DFT results

compound & space group & case & functional & remark & result \\
\hline
Cd₃Se₂Te & Cmc2₁ & -1% equibiaxial strain in (010) & SevenNet-l3i5+D3(BJ) (machine-learned potential) & - & elastic strain energy 1.319 meV/atom; average in-plane normal stress (+ tensile, − compressive) -0.691 GPa \\
ordered Ga₁.₅Al₀.₅O₃ & R3 & -1.5% equibiaxial strain in (0001) & PET-OMAD-S (machine-learned potential) & - & elastic strain energy 6.388 meV/atom; average in-plane normal stress (+ tensile, − compressive) -7.242 GPa \\
Na2Te & Fm-3m & +2.4% uniaxial strain along [111], other dimensions held & GGA-PBE & - & elastic strain energy 1.964 meV/atom; uniaxial stress (+ tensile, − compressive) 0.779 GPa \\
PbSi7C8 & P3m1 & +0.75% uniaxial strain along [0001] & GFN1-xTB (tight binding) & - & elastic strain energy 0.796 meV/atom; uniaxial stress (+ tensile, − compressive) 2.852 GPa \\
AsI₂Sr₂Tl & P6̄m2 & +1.5% equibiaxial strain in (0001) & PET-MAD-S 1.6 (machine-learned potential) & - & elastic strain energy 2.325 meV/atom; average in-plane normal stress (+ tensile, − compressive) 0.607 GPa \\
TiNb2N3 & Immm & -2% uniaxial strain along [001] & MACE-MPA-0 (machine-learned potential) & - & elastic strain energy 2.275 meV/atom; uniaxial stress (+ tensile, − compressive) -3.481 GPa \\
InO₃Sc & R32 & -1% equibiaxial strain in (0001) & r²SCAN & - & elastic strain energy 2.842 meV/atom; average in-plane normal stress (+ tensile, − compressive) -3.450 GPa \\
Si2N2O & Cmc21 & -1% biaxial strain in the (001) plane & GGA-PBEsol & - & elastic strain energy 2.575 meV/atom; average in-plane normal stress (+ tensile, − compressive) -3.028 GPa \\
InGa6As7 & R3m & +0.8% biaxial strain in the (11-20) plane & GGA-PBEsol & - & elastic strain energy 1.178 meV/atom; average in-plane normal stress (+ tensile, − compressive) 1.112 GPa \\
GaIn₄PSb₄ & Cm & -1% equibiaxial strain in (010) & PET-MAD-S 1.6+D3(BJ) (machine-learned potential) & - & elastic strain energy 1.903 meV/atom; average in-plane normal stress (+ tensile, − compressive) -0.974 GPa \\
δ-AlH₃O₃ & - & +2% equibiaxial strain in (001) & MACE-MPA-0 (machine-learned potential) & - & elastic strain energy 4.064 meV/atom; average in-plane normal stress (+ tensile, − compressive) 4.471 GPa \\
MgZn7O8 & P3m1 & -3% biaxial strain in the (0001) plane, other dimensions held & PET-OMAD-S (machine-learned potential) & - & elastic strain energy 22.30 meV/atom; average in-plane normal stress (+ tensile, − compressive) -10.68 GPa \\
Mo₂O₁₂TeW & I4mm & +2% equibiaxial strain in (001) & GGA-PBE & - & elastic strain energy 16.82 meV/atom; average in-plane normal stress (+ tensile, − compressive) 9.564 GPa \\
zinc silicon nitride & P3m1 & uniaxial [11̄00] strain of +0.8% & PET-OMAD-S (machine-learned potential) & - & elastic strain energy 0.499 meV/atom; uniaxial stress (+ tensile, − compressive) 2.048 GPa \\
cubic perovskite barium titanate & - & +0.75% equibiaxial strain in (001) & PET-MAD-S 1.6 (machine-learned potential) & - & elastic strain energy 1.446 meV/atom; average in-plane normal stress (+ tensile, − compressive) 2.396 GPa \\
CoGe₄Ni₂Ru & Pm & uniaxial [010] strain of +1.2% & SevenNet-0 (machine-learned potential) & doubtful: it relaxed to a cell whose proportions differ from the given one's by over 8% & elastic strain energy 0.093 meV/atom; uniaxial stress (+ tensile, − compressive) 0.177 GPa \\
gallium telluride & - & free-standing 2D crystal, +1% in-plane biaxial strain & PET-OMat-S (machine-learned potential) & - & elastic strain energy 1.275 meV/atom; average in-plane stress (tensile positive) 0.483 N/m \\
body-centered tetragonal tin & I4/mmm & uniaxial [100] strain of -2.4% & MACE-MPA-0 (machine-learned potential) & - & elastic strain energy -1.283 meV/atom; uniaxial stress (+ tensile, − compressive) 0.529 GPa \\
ordered Hf₀.₂₅Ti₀.₇₅Si & Pmmm & -1% equibiaxial strain in (010) & PET-MAD-S 1.6 (machine-learned potential) & - & elastic strain energy 1.981 meV/atom; average in-plane normal stress (+ tensile, − compressive) -2.170 GPa \\
Cd₄SeTe₅Zn₂ & Pmm2 & +0.8% equibiaxial strain in (010) & Stillinger-Weber (force field) & - & elastic strain energy 1.065 meV/atom; average in-plane normal stress (+ tensile, − compressive) 0.685 GPa \\
FLi₂ & P3̄m1 & uniaxial [112̄0] strain of +1.6% & GGA-PBEsol & - & elastic strain energy 0.343 meV/atom; uniaxial stress (+ tensile, − compressive) 1.056 GPa \\
Ag₅CuSn₂ & Pmm2 & -1% equibiaxial strain in (100) & PET-OMAD-S (machine-learned potential) & - & elastic strain energy 1.104 meV/atom; average in-plane normal stress (+ tensile, − compressive) -1.113 GPa \\
rutile VO2 & P42/mnm & +2% uniaxial strain along [001], other dimensions held & PET-OMat-S (machine-learned potential) & doubtful: it relaxed to a cell whose proportions differ from the given one's by over 8% & elastic strain energy 4.375 meV/atom; uniaxial stress (+ tensile, − compressive) 6.836 GPa \\
ordered Ga₀.₅Al₀.₅Sb & R3m & -2.4% equibiaxial strain in (0001) & GGA-PBEsol & - & elastic strain energy 12.92 meV/atom; average in-plane normal stress (+ tensile, − compressive) -3.036 GPa \\